According to rev-vdW-DF2, Rh(111) with one Rh atom 4.3 Å below the surface replaced by S (remark: this method missed its lab check on pure metals) has a substitutional formation energy E_f (μ_S from gaseous H2S minus H2, μ_Rh from bulk solid Rh) of 1.02 eV.

According to r2SCAN+rVV10 on rescaled rev-vdW-DF2 geometries, Cu(100) with one Cu atom 3.6 Å below the surface replaced by B (remark: the same calculation in rev-vdW-DF2 missed its lab check on pure metals) has a formation energy of substitutional B at the Cu site relative to BH3(g) − 3/2 H2(g) and Cu(s) of 0.81 eV and a segregation energy E_seg with respect to the same type of site at a depth of 5.4 Å (negative if this site is favoured) of 0.03 eV.

According to rev-vdW-DF2, Hf in place of one Ir atom 4.6 Å below the stepped Ir(211) surface (remark: this method missed its lab check on pure metals) has a substitution energy E_sub (Hf on the Ir site, elemental solid reference states) of -2.26 eV.

According to RPBE on rescaled rev-vdW-DF2 geometries, O substituting for one Ti atom 4.2 Å beneath the Si-terminated (021) surface of C49-TiSi2 (axes a < c < b, O relaxes off the site) (remark: the same calculation in rev-vdW-DF2 missed its lab check on pure metals; the real surface would probably be partly covered by its own adatoms) has a substitutional formation energy E_f (μ_O from gaseous H2O minus H2, μ_Ti from bulk solid Ti) of 3.82 eV and a segregation energy E_seg with respect to the same type of site at a depth of 4.5 Å (negative if this site is favoured) of 0.11 eV.

At the RPBE on rescaled rev-vdW-DF2 geometries level, O in place of one Ru atom in the top plane of the Al/Ru-terminated RuAl(110) surface (O relaxes off the site) (remark: the same calculation in rev-vdW-DF2 missed its lab check on pure metals; metastable, as the impurity lies lower away from the site) shows a substitutional formation energy E_f (μ_O from gaseous H2O minus H2, μ_Ru from bulk solid Ru) of 0.33 eV and a segregation energy E_seg with respect to the same type of site at a depth of 4.2 Å (negative if this site is favoured) of -2.52 eV.

According to rev-vdW-DF2, one bromine atom incorporated substitutionally on the silicon sublattice of tetragonal MoSi2 at 2.3 Å below the Mo/Si-terminated (110) surface (remark: this method missed its lab check on pure metals) has a substitution energy ΔE_sub (Br source: HBr gas minus 0.5 H2, Si sink: solid Si) of 3.53 eV and a segregation energy E_seg with respect to the same type of site at a depth of 4.5 Å (negative if this site is favoured) of -0.29 eV.

At the RPBE on rescaled rev-vdW-DF2 geometries level, one Ta atom filling a single Pt vacancy 1.0 Å beneath the Si-terminated (011) facet of PtSi (axes chosen so that b < a < c) (remark: the same calculation in rev-vdW-DF2 missed its lab check on pure metals) shows a substitution energy E_sub (Ta on the Pt site, elemental solid reference states) of 1.65 eV and a segregation energy E_seg with respect to the same type of site at a depth of 4.0 Å (negative if this site is favoured) of 0.51 eV.

According to rev-vdW-DF2, I_Si in NiSi(111) (Ni/Si-terminated, site depth 4.9 Å) (axes chosen so that b < a < c) (remark: this method missed its lab check on pure metals) has a substitution energy ΔE_sub (I source: HI gas minus 0.5 H2, Si sink: solid Si) of 3.27 eV.

At the r2SCAN+rVV10 on rescaled rev-vdW-DF2 geometries level, Cu in place of one Si atom 1.5 Å below the Si-terminated CoSi2(111) surface (Cu relaxes off the site) (remark: the same calculation in rev-vdW-DF2 missed its lab check on pure metals; the thin clean slab is slightly more stable with its upper planes slid) shows a substitution energy E_sub (Cu on the Si site, elemental solid reference states) of 1.20 eV and a segregation energy E_seg with respect to the same type of site at a depth of 6.1 Å (negative if this site is favoured) of -0.28 eV.

According to r2SCAN+rVV10 on rescaled rev-vdW-DF2 geometries, one Cl atom filling a single Ti vacancy 4.0 Å beneath the Al-terminated (110) facet of Al3Ti (Cl moves off-site on relaxation) (remark: the same calculation in rev-vdW-DF2 missed its lab check on pure metals) has a substitution energy ΔE_sub (Cl source: HCl gas minus 0.5 H2, Ti sink: solid Ti) of 3.49 eV.

At the rev-vdW-DF2 level, Al in place of one Si atom 4.5 Å below the Si-terminated IrSi(011) surface (axes b < a < c) (remark: this method missed its lab check on pure metals) shows a substitution energy E_sub (Al on the Si site, elemental solid reference states) of 0.23 eV.

At the r2SCAN+rVV10 on rescaled rev-vdW-DF2 geometries level, one carbon atom incorporated on the silicon sublattice in the outermost plane of the silicon-terminated (111) face of NiSi2 (C moves off-site on relaxation) (remark: the same calculation in rev-vdW-DF2 missed its lab check on pure metals) shows an E_sub (C from CH4(g) − 2 H2(g), Si to Si(s)) of 4.73 eV.

At the BEEF-vdW on rescaled rev-vdW-DF2 geometries level, Mo(100) with one Mo atom 4.6 Å below the surface replaced by Cu (remark: the same calculation in rev-vdW-DF2 missed its lab check on pure metals) shows a substitution energy E_sub (Cu on the Mo site, elemental solid reference states) of 1.30 eV.

According to rev-vdW-DF2, one Sb atom filling a single Mo vacancy 4.1 Å beneath the Si-terminated (110) facet of Mo3Si (remark: this method missed its lab check on pure metals) has a formation energy of substitutional Sb at the Mo site relative to SbH3(g) − 3/2 H2(g) and Mo(s) of 1.57 eV.

According to BEEF-vdW on rescaled rev-vdW-DF2 geometries, Pd(111) with one Pd atom 4.5 Å below the surface replaced by Ru (remark: the same calculation in rev-vdW-DF2 missed its lab check on pure metals) has a substitution energy E_sub (Ru on the Pd site, elemental solid reference states) of 0.60 eV.

At the RPBE on rescaled rev-vdW-DF2 geometries level, N in place of one Ta atom 3.3 Å below the Si-terminated TaSi2(10-12) surface (N relaxes off the site) (remark: the same calculation in rev-vdW-DF2 missed its lab check on pure metals) shows a formation energy of substitutional N at the Ta site relative to NH3(g) − 3/2 H2(g) and Ta(s) of 4.55 eV and a segregation energy E_seg with respect to the same type of site at a depth of 4.2 Å (negative if this site is favoured) of -0.71 eV.

According to BEEF-vdW on rescaled rev-vdW-DF2 geometries, the δ-Ni2Si(100) slab in which one Si atom 3.1 Å below the Ni-terminated surface is replaced by S (axes chosen so that b < a < c) (remark: the same calculation in rev-vdW-DF2 missed its lab check on pure metals; the clean slab may be magnetic) has a substitutional formation energy E_f (μ_S from gaseous H2S minus H2, μ_Si from bulk solid Si) of 1.65 eV.

According to r2SCAN+rVV10 on rescaled rev-vdW-DF2 geometries, N_Si in ZrSi2(021) (Si termination, depth 5.6 Å) (axes c < a < b) (remark: the same calculation in rev-vdW-DF2 missed its lab check on pure metals) has a formation energy of substitutional N at the Si site relative to NH3(g) − 3/2 H2(g) and Si(s) of 2.43 eV.

According to r2SCAN+rVV10 on rescaled rev-vdW-DF2 geometries, Si in place of one Ta atom 0.6 Å below the N-terminated ε-TaN(10-11) surface (remark: the same calculation in rev-vdW-DF2 missed its lab check on pure metals) has a substitution energy E_sub (Si on the Ta site, elemental solid reference states) of 1.48 eV.

According to RPBE on rescaled rev-vdW-DF2 geometries, P in place of one Sc atom 0.2 Å below the Al/Sc-terminated Al3Sc(111) surface (P relaxes off the site) (remark: the same calculation in rev-vdW-DF2 missed its lab check on pure metals) has a formation energy of substitutional P at the Sc site relative to PH3(g) − 3/2 H2(g) and Sc(s) of 1.85 eV and a segregation energy E_seg with respect to the same type of site at a depth of 4.9 Å (negative if this site is favoured) of -0.86 eV.

At the rev-vdW-DF2 level, F_Si in Ti5Si3(0001) (Si/Ti-terminated, site depth 5.1 Å) (F moves off-site on relaxation) (remark: this method missed its lab check on pure metals; run without spin, though it may be magnetic) shows a substitution energy ΔE_sub (F source: HF gas minus 0.5 H2, Si sink: solid Si) of 2.25 eV.

According to PBEsol on r2SCAN geometries, Al on Zr's site in amorphous Cu50Zr50 (mean over sites) (remark: not checked against measurements; a learned potential made the glass; only 1 site gave a value) has a substitution energy relative to bulk Al and bulk Zr of -0.48 eV.

According to r2SCAN+rVV10 on rescaled rev-vdW-DF2 geometries, Ta(110) with one Ta atom 4.6 Å below the surface replaced by Zn (remark: the same calculation in rev-vdW-DF2 missed its lab check on pure metals) has a substitution energy E_sub (Zn on the Ta site, elemental solid reference states) of 0.35 eV.

According to r2SCAN, substitutional Ta on the Ru site in amorphous Ru37Ta37N26 (avg. over sites) (remark: not checked against measurements; a learned potential made the glass; only 2 sites gave a value) has a substitution energy relative to bulk Ta and bulk Ru of -0.03 eV.

According to BEEF-vdW on rescaled rev-vdW-DF2 geometries, O-doped Ru(10-11) (one substitutional O in the topmost layer) (O moves off-site on relaxation) (remark: the same calculation in rev-vdW-DF2 missed its lab check on pure metals) has a substitutional formation energy E_f (μ_O from gaseous H2O minus H2, μ_Ru from bulk solid Ru) of 0.60 eV and a segregation energy E_seg with respect to the same type of site at a depth of 4.4 Å (negative if this site is favoured) of -3.26 eV.

At the rev-vdW-DF2 level, Ti_Co in CoAl(110) (Al/Co-terminated, site depth 4.1 Å) (remark: this method missed its lab check on pure metals) shows an E_sub (Ti from Ti(s), Co to FM Co(s)) of 1.65 eV.

At the BEEF-vdW on rescaled rev-vdW-DF2 geometries level, Br_Al in Al3Ta(110) (Al termination, depth 5.3 Å) (remark: the same calculation in rev-vdW-DF2 missed its lab check on pure metals) shows a substitution energy ΔE_sub (Br source: HBr gas minus 0.5 H2, Al sink: solid Al) of 4.07 eV.